r²SCAN on HSE06 geometries gives the complex formed by Si substituting for Hf and an O self-interstitial in o-HfO2 in Pca21, orthorhombic (charge +1, spin 1/2, about C1 symmetry, nucleus: Hf with 7 O at 2.02 to 2.26 Å, 3.11 Å from the atom with the most spin) (remark: the electron may be partly the host's own; the isotropic part lacks core polarization) a Hf-177 isotropic HFCC of 15.1 MHz and a dipolar ¹⁷⁷Hf hyperfine coupling constant T (A∥ = a_iso + 2T) of 4.45 MHz.